First-principles data

When the (010) BaSnI4 surface [P2/c] is calculated with r2SCAN, the surface energy γ is 0.10 J/m^2.
We ran r2SCAN on the (111) CaPrSi3 surface [Cmcm] and found that its surface energy γ is 0.76 J/m^2.
When the (10-1) Ti5NbC3 surface [C2/m] is calculated with r2SCAN+rVV10, the surface energy γ is 2.96 J/m^2.
We ran r2SCAN+U on the (10-17) surface of LaCuO3 [R-3c] (remark: may be polar) and found that its surface energy γ is 1.38 J/m^2.
We ran r2SCAN on the (110) ZrNi3Zn9 surface [C2/m] (NSP calculation) and found that its surface energy γ is 1.57 J/m^2.
We ran r2SCAN on the (100) Ba2SrSeO6 surface [Fm-3m] and found that its surface energy γ is 0.88 J/m^2.
When the (110) surface of YAl3O6 [C2/c] is calculated with r2SCAN, the surface energy γ is 1.07 J/m^2.
We ran r2SCAN on the (100) Fe14CoAl surface [Cmmm] and found that its surface energy γ is 2.42 J/m^2.